First-principles data

amorphous Ge₂₄Sb₈Te₁₈S₅₀ (at.%) by r2SCAN+rVV10 (remark: a learned potential made the glass; this method failed its lab check; its conductivities tend to be low) → AF thermal conductivity at room temperature 0.168 W/mK, heat diffusivity at room temperature 0.130 mm²/s
amorphous B₁₀C₇₆H₁₄ (1.926 g/cm3) by r2SCAN+rVV10 (remark: a learned potential made the glass; this method failed its lab check; its conductivities tend to be low) → AF thermal conductivity at room temperature 1.57 W/mK, heat diffusivity at room temperature 0.942 mm²/s
amorphous Al₂O₃–TiO₂ (33.3 mol% Al₂O₃, 66.7 mol% TiO₂) by r2SCAN+rVV10 (remark: a learned potential made the glass; this method failed its lab check; its conductivities tend to be low) → AF thermal conductivity at room temperature 1.34 W/mK, heat diffusivity at room temperature 0.509 mm²/s
amorphous ZrO₂–Nb₂O₅–TiO₂ (60.6 mol% ZrO₂, 21.2 mol% Nb₂O₅, 18.2 mol% TiO₂) by r2SCAN+rVV10 (remark: a learned potential made the glass; this method failed its lab check; its conductivities tend to be low) → AF thermal conductivity at room temperature 0.983 W/mK, heat diffusivity at room temperature 0.398 mm²/s